Computed values

| Formula | Space group | System | Theory | Remark | Result |
|---|---|---|---|---|---|
| bare Rh(111) substrate | - | ordered monolayer of the carboxylic acid C7H5F9O2 (R-COOH → RCOO* + ½ H2, R = 1H,1H,2H,2H-perfluorohexyl), 2-molecule cell, 3.22 molecules/nm² | optB88-vdW on rev-vdW-DF2 geometries | not checked against measurements; noisy by about 0.05 eV | work function of the surface without the monolayer 5.47 eV |
| the gas-phase dissociative ionization e⁻ + CrO2(OH)(OtBu) → CrO2(OtBu) + OH⁺ + 2 e⁻ | - | - | PBE0-D3(BJ)//ωB97X-D3(BJ) | not checked against measurements; the double hybrid and the other functionals disagree | thermochemical threshold at 0 K 16.24 eV |
| one Se atom on free-standing graphene with a divacancy rebuilt as three pentagons and three heptagons | - | - | r2SCAN+rVV10 | bonds of the sheet break open; the atom probably desorbs more easily than it passes | ΔZPE of the barrier for passing through the sheet, from the landing site 0.03 eV |
| MgZnO2 | Pmc21 | Au on Mg's site, an ordered alloy | DD-RSH-CAM | this method missed its lab check on levels | luminescence band width at room temperature for capture of a hole by the defect with charge -1 0.60 eV |
| rhombohedral ZnInGaO$_{4}$ | R3m, no. 160 | Ta$_\text{Ga}$ center, ordered model, q = +2, n$_{def}$ = 1×10²⁰ cm⁻³, without phonon-carrier scattering | PBEsol (partly with r2SCAN force constants) + T-matrix and Boltzmann transport | the same calculation in r2SCAN missed its lab check on dopants that give free carriers; the real, disordered material conducts heat much less well | avg. phonon-defect scattering rate (ΔM only, f = 4 THz) 37 ns⁻¹ |
| amorphous In-Ga-Zn oxide (In:Ga:Zn = 3:2:1) | - | O atom (bonded to 2 In and 2 Ga at 1.91 to 2.41 Å), defect-free, quenched sample 8 | HSE06 on r2SCAN geometries | such values missed their lab check; a learned potential made the glass | ¹⁷O NMR quadrupolar coupling parameter C_Q 3.17 MHz |
| chlorine incorporated in place of oxygen in an amorphous Ga-Zn-O network (Ga-to-Zn ratio of 1 to 2) | - | fourfold O site in the pristine host, with Ga at 1.89 Å and Zn at 1.96, 2.01 and 2.02 Å | r2SCAN meta-GGA | a learned potential made the glass; not checked against measurements; one site in one model | Fermi level, counted upwards from the conduction band minimum, at which the ion takes two electrons and parts into a neutral O vacancy and a distant ion (charge +1) 0.55 eV |
| Pd substituting for Mo in amorphous Mo$_{2}$C | - | avg. over sites | PBEsol on r2SCAN geometries | not checked against measurements; a learned potential made the glass | substitutional defect formation energy (bulk Pd and bulk Mo reservoirs) 0.55 eV |
| amorphous GaZnO_x (Ga/Zn = 5/1) | - | H atom (of a hydroxyl; nearest O at 0.977 and 1.92 Å; its O has Ga at 1.84 Å (which has 4 O), Ga at 1.95 Å (5 O)) at interstitial H (charge +1; as a hydroxyl; nearest metals Ga at 2.4 Å, Ga at 2.4 Å, Ga at 2.8 Å, Zn at 2.9 Å and Ga at 3.0 Å) | LAK on r2SCAN geometries | such values missed their lab check, which had only other elements; a learned potential made the glass | quadrupolar coupling C_Q(²H) 0.258 MHz; asymmetry η$_{Q}$ of the quadrupole coupling tensor 0.09 |
| Si$_{0.5}$Ge$_{0.5}$(100) with OH on the Si atom and H on the Ge atom of every dimer, alternating sides along the row | - | band of the bend of GeH bonded to three Si (2 modes per cell) at the reacting site after the step O-H* + MoO2Cl2 → O-MoO2Cl* + HCl, computational cell 1.2 nm² in area | rev-vdW-DF2 | one random arrangement of the alloy; the product may have lower forms | intensity-weighted mean harmonic frequency 537 cm^-1 |
| (Al, Mo) co-doped anatase TiO$_{2}$ (2 Al_Ti + 1 Mo_Ti in 16 f.u.) | - | most stable configuration found, fully relaxed cell | GGA-PBEsol | the same calculation in r2SCAN+rVV10 missed its lab check; these methods wrongly put other TiO2 phases below rutile | energy with the rutile phase taken as zero -26.6 meV per formula unit |
| protonolysis reaction WH$_{2}$(O)Cl$_{2}$(g) + H$_{2}$(g) → WH$_{3}$(O)Cl(g) + HCl(g) | - | - | transition-state theory with Eckart tunneling on ωB97M-V//ωB97X-D3(BJ) (ωB97X-V for some structures) | this method missed its lab check on rates | base-10 logarithm of the high-pressure-limit probability of reaction per collision at 100 °C -18.9; base-10 logarithm of the high-pressure-limit probability of reaction per collision at 200 °C -15.6; base-10 logarithm of the high-pressure-limit probability of reaction per collision at 300 °C -13.5; base-10 logarithm of the high-pressure-limit probability of reaction per collision at 400 °C -12.0 |
| cubic ZnS | - | v$_\text{S}$–H$_\text{i}$ center, charge +1, C2v symmetry, local vibrational mode: the highest of 3, an asymmetric Zn-H-Zn stretch | HSE06 at r2SCAN's lattice | rough, as the stretch pulls hard on its neighbours | harmonic mode frequency ω (64-site supercell, Brillouin zone sampled at one point) 1165 cm^-1 |
| trigonal Pt$_{2}$Al$_{3}$ | P$\bar{3}$m1, no. 164 | suspended 0.65 nm diameter [10$\bar{1}$0]-oriented nanowire, periodic Al$_{9}$Pt$_{6}$ cell of 15 atoms, current parallel to the wire, at 300 K | RPBE on rescaled r2SCAN geometries | not checked against measurements; partly reconstructed from the ideal cut; very sensitive to the Fermi level | conductance in the ballistic limit 3.56 G₀; ballistic conductance per unit area 0.820 ×10¹⁵ S/m²; ballistic conductance per unit area normalised by its bulk value 1.72; σ/σ$_{bulk}$ in the constant relaxation time approximation with τ = τ$_{bulk}$ 0.904 |
| ordered Hf$_{0.5}$Zr$_{0.5}$O$_{2}$ | Pc, no. 7 | Si$_\text{Hf}$–W$_\text{Hf}$ center, polar orthorhombic phase, Hf and Zr in alternate (001) planes, charge 0, spin 1, about C1 symmetry, nucleus: Si with 4 O at 1.65 to 1.70 Å, part of the defect, 4.15 Å from the atom with the most spin | r2SCAN on HSE06 geometries | - | net spin within the atom's Voronoi cell 0.002 electrons |
| Si–Si bond-breaking reaction in H2O solution between the NH$_{2}$O⁻ anion and an edge SiHF-Si unit of the H-saturated Si10 cage representing a silicon (100) facet | - | 3 additional explicit water molecules, 1 M etchant, associative pathway, not the lowest path found | PBE0-D3(BJ)/SMD//B3LYP-D4 | this method missed its lab check; rough, as a constrained structure stands in for a saddle | ΔG‡(25 °C, largest rise from reactants or any earlier minimum) 64.9 kJ mol⁻¹ |
| 4H-SiC | - | Sc$_\text{Si}$–O$_\text{i}$ center, 4H polytype, charge +1, spin 1, on the quasi-cubic site of Si, about C1 symmetry, nucleus: Si with 4 C at 1.85 to 1.88 Å, 3.76 Å from the atom with the most spin | HSE06 hybrid DFT | the ground state is unsure; the isotropic part lacks core polarization | eigenvalue of A(²⁹Si) closest to zero 12.1 MHz; ²⁹Si principal hyperfine coupling constant (intermediate in magnitude) 13.4 MHz; ²⁹Si HF tensor principal value A$_{ii}$ (largest in magnitude) 14.1 MHz |
| cubic BN | - | C$_\text{B}$–Mg$_\text{B}$ center, charge +1, spin 1/2, about Cs symmetry, nucleus: N with 4 B at 1.56 to 1.57 Å, 2.33 Å from the atom with the most spin, mean of 2 alike | DD-PBE0 on HSE06 geometries | - | a$_{iso}$(¹⁴N) 5.01 MHz; ¹⁴N anisotropic hyperfine constant b (A∥ = a + 2b) 4.61 MHz; e²Qq/h (¹⁴N) 0.60 MHz; net spin within the atom's Voronoi cell 0.071 electrons |
| Zr(NMe2)4 adsorbed on fluorinated bixbyite Y2O3(111), with 3.1 bridging F per nm² | - | adsorbed without dissociation, 0.52/nm² | r2SCAN+rVV10 | - | surface distortion energy 0.45 eV; distortion energy of the adsorbate, E$_{dist}$,ads 1.16 eV; interaction energy of the strained adsorbate and surface in the distortion/interaction analysis -4.34 eV; E$_{ads}$,nl (nonlocal dispersion part of the adsorption energy) -0.95 eV |
| MgCp2 adsorbed on bare monoclinic HfO2(-111) | - | coverage 0.76 per nm², intact | r2SCAN+rVV10 | not checked against measurements; partly dissociated, with a bond stretched by over 18% | binding energy to the surface (negative if bound) -2.56 eV |
| short-circuited VN(111)/ZnO(0001)/VN(111) capacitor with a wurtzite film and N-terminated electrodes | - | 8 cation planes thick, rock-salt VN strained to fit the film, abrupt single-domain model, at the interface that the polarization points away from | r2SCAN+rVV10 | not checked against measurements; an electrode reconstructed | surface density of contacts between the film's O and the electrode's V 3.7 per nm²; shortest O(film)–V(electrode) distance 1.76 angstrom; average O(film)–V(electrode) bond length 1.76 angstrom; surface density of contacts between the film's Zn and the electrode's V 11.1 per nm²; shortest Zn(film)–V(electrode) distance 3.18 angstrom; average Zn(film)–V(electrode) bond length 3.20 angstrom |
| monocation [Ba(H$_{3}$SiO$_{4}$)(H$_{2}$O)$_{8}$]⁺ in water solution | - | capped square antiprismatic, singlet, ligand bound by 1 OH, protonated at O ×2 and coordinated O; ligand, in any protonation state: silicate | B3LYP-D4/C-PCM with no outer waters | - | highest ν$_{harm}$ 3851 cm^-1 |
| HfSiO4 | I41/amd | vanadium (V, which isn't a vacancy) on Hf's site, net spin 0 μB at charge +1 and 1 μB at charge 0 | DD-r2SCAN | such barriers missed their lab check, and real ones can be far lower | height of the crossing point above the initial-state minimum in the configuration coordinate diagram, hole capture at q = 0 0.09 eV; ΔE$_{b}$ for h⁺ capture (Marcus), initial charge state 0 0.07 eV |
| adsorbed CH$_{3}$NCH$_{2}$ splitting into adsorbed CH$_{3}$N and CH$_{2}$ on θ-CuAl$_{2}$(101) (Al/Cu-terminated) | - | - | optB88-vdW//rev-vdW-DF2 | not checked against measurements | ΔE$_{r}$ (each adsorbed species calculated separately) -0.24 eV |
| SiH$_{4}$(ads) → SiH$_{3}$(ads) + H(ads) on MoSi$_{2}$(112) (tetragonal, Si termination, F precoverage 16.9 nm⁻²) | - | slab area 1.24 × 10⁻¹⁴ cm² per cell | rev-vdW-DF2 | this method missed its lab check on clean surfaces' barriers; the surface itself rearranges; the layer rearranges into a higher form than its reference, and a lower one may exist; the layer has a lower arrangement that the search missed; may include a further rebuilding of the surface | activation barrier for the back reaction starting from separately adsorbed products 1.05 eV |
| transition state for gas-phase ligand exchange between SiHCl$_{3}$ and SnCl$_{4}$ to give SiCl$_{4}$ and SnHCl$_{3}$ | - | reaction path with 2S+1 = 1 | ωB97X-D3(BJ) | - | imag. freq. (abs. value) 102 cm^-1; r_Si–Sn (extra reactant–reactant bond) 3.19 angstrom; Si–Sn Mayer BO (additional inter-reactant bond) 0.14; q$_{Hirshfeld}$ (first reactant fragment) -0.10 e |
| (10$\bar{1}$4) facet of FeCl$_{2}$ | - | top Fe atom (originally bonded to 5 Cl) carrying 1 hfac (the surface has 1 Cl fewer), periodic surface cell, 1.50 nm² in area | r2SCAN+rVV10 | - | Bader charge on Fe 1.44 e; overall QTAIM (Bader) charge of the ligands -0.83 e; distance the Fe atom is displaced outwards 0.44 angstrom; shortest Fe-surface bond distance, d$_{min}$ 2.46 angstrom; N$_{b}$(Fe–surface), remaining 4 |
| wurtzite GaN with In on 8.33% of the cation sites | - | (0001) film at -2% biaxial strain, one quasi-random Ga44In4N48 cell, uniform polarization reversal through the layered hexagonal structure | DFT-LDA | the same calculation in r2SCAN+rVV10 missed its lab check; real films switch at far lower fields | homogeneous-switching coercive field from the path's steepest slope, forward 55.7 MV/cm; intrinsic coercive field from max. dE/dP along the path, backward switching 55.2 MV/cm |
| molybdenum-doped In$_{2}$O$_{3}$ (Ia-3) containing 9.5×10²⁰ cm⁻³ of substitutional Mo_In (3.12% of that sublattice) | - | periodically repeated neutral dopants, site with 6 O neighbors and point symmetry -3, r2SCAN lattice constants of the pristine host, no SOC | r2SCAN meta-GGA | not checked against measurements; another form is close in energy, and other methods may prefer it; one dopant per cell can't show mixed charge states; dopant states pin the Fermi level, so the carrier count is an estimate | number of conduction-band electrons per donor 0.22 |
| alpha-Al$_{2}$O$_{3}$ | R$\bar{3}$c, no. 167 | La$_\text{Al}$–Zn$_\text{Al}$ center, charge 0, spin 1/2, about C1 symmetry, nucleus: Al with 6 O at 1.85 to 1.96 Å, 1.9 Å from the atom with the most spin | PBEsol on HSE06 geometries | the isotropic part lacks core polarization | ²⁷Al isotropic hyperfine coupling constant -9.17 MHz; axial part b of the aluminum-27 hyperfine interaction (A∥ = A$_{iso}$ + 2b) 1.61 MHz |
| hydrolytic cleavage of the silicon–oxygen bond of the SiO$_{2}$ model compound SiF$_{3}$-OSi(OH)$_{3}$ by H2O in an aqueous medium | - | microsolvated by 4 additional waters, in pure water, associative channel | ωB97M-V/C-PCM//B3LYP-D4 | this method missed its lab check; the vibrations don't confirm a saddle | ΔG of TS1 for Si-O bond formation at 25 °C with respect to the separate reactants 27.7 kJ mol⁻¹ |
| ZrO$_{2}$:Ba (Pca2₁, 6.25% cation-site substitution, 3.12% of O sites vacant for charge balance) | - | (001) film, 0% biaxial strain, Zr$_{30}$Ba$_{2}$O$_{62}$ SQS cell, homogeneous polarization switching via Pbcm with O crossing the cation planes | r2SCAN meta-GGA | the same calculation in r2SCAN+rVV10 missed its lab check; real films switch at far lower fields | homogeneous-switching coercive field from the path's steepest slope, forward 15.4 MV/cm; intrinsic coercive field from max. dE/dP along the path, backward switching 15.2 MV/cm |